DFT results

Ag₃Pt (Pm-3m, #221)
functional: LAK
mean density of states in a window of roughly ±0.4 eV centred on E_F: 0.260 states/eV per atom
mixing energy relative to Pt and Ag in the Fm-3m structure: -41.55 meV/atom